Calculated properties

Sn2F3I (space group Cmcm) (+0.5% uniaxial strain along [100]) was studied in LDA, where its hole effective mass mh* harmonically averaged over directions equals 0.555 m0, its energy difference ΔE with respect to the unstrained lattice equals 0.131 meV/atom and its σ (uniaxial, tension positive) equals 0.401 GPa.